{"compound": "Ca2CoIrO6", "space_group": "P2_1/c, No. 14", "method": "DFT-r2SCAN", "formation energy from the elements [eV per atom]": -1.97}